{"formula": "orthorhombic Cs2AgCuO4", "sg": "Amm2", "case": "(010) slab, film 13.0 angstroms in thickness", "xc": "LDA", "valence band maximum below the vacuum level [eV]": 3.8}
{"formula": "Mn2GeI6", "case": "free-standing 2D crystal", "xc": "r2SCAN+rVV10", "valence band maximum below the vacuum level [eV]": 6.1}
{"formula": "tetragonal americium oxychloride", "sg": "P4/nmm", "case": "(100) slab, film 9.9 angstroms in thickness", "xc": "PBEsol+U", "valence band maximum below the vacuum level [eV]": 4.9}
{"formula": "orthorhombic CsBeF3", "sg": "P212121", "case": "(001) slab, film 12.9 angstroms in thickness", "xc": "HISS+SOC", "valence band maximum below the vacuum level [eV]": 9.5}
{"formula": "rhombohedral barium fluorosilicate", "sg": "R-3m", "case": "(11-20) slab, film 7.2 angstroms in thickness", "xc": "HSEsol+SOC", "valence band maximum below the vacuum level [eV]": 10.4}
{"formula": "CaAuSb", "sg": "P63mc", "case": "(11-20) surface, 4.6 Å film", "xc": "HSE06", "valence band maximum below the vacuum level [eV]": 3.8}
{"formula": "orthorhombic Rb2NiS2", "sg": "Immm", "case": "(100) slab, film 10.3 angstroms in thickness", "xc": "HISS", "valence band maximum below the vacuum level [eV]": 2.2}
{"formula": "clinopyroxene NaFeGe2O6", "case": "(001) slab, film 10.5 angstroms in thickness", "xc": "r²SCAN", "remark": "not the ground state", "valence band maximum below the vacuum level [eV]": 6.6}
{"formula": "Rb2H2Te", "sg": "C2/c", "case": "(010) surface, 11.8 Å film", "xc": "SCAN+rVV10", "valence band maximum below the vacuum level [eV]": 3.6}
{"formula": "monoclinic Cs2SrZn2Se4", "sg": "C2/m", "case": "(010) slab, film 4.2 angstroms in thickness", "xc": "WC", "valence band maximum below the vacuum level [eV]": 4.4}
{"formula": "orthorhombic germania", "sg": "Pna21", "case": "(010) slab, film 14.3 angstroms in thickness", "xc": "HSEsol", "valence band maximum below the vacuum level [eV]": 9.2}
{"formula": "PbSnTe2", "case": "(11-20) surface slab, ~9 Å slab cut parallel to {110} of the cubic parent structure, with S occupying the outermost Te sites", "xc": "rev-vdW-DF2", "valence band maximum below the vacuum level [eV]": 4.4}